First-principles data

compound & space group & method & result \\
\hline
titanium copper antimonide (TiCu5Sb) & P4/mmm, No. 123 & PET-OMat-S (machine-learned potential) & bulk elastic modulus 103 GPa \\
CdLiCsTeSe & C2221, No. 20 & r²SCAN & cell volume per atom 31.9 Å³/atom \\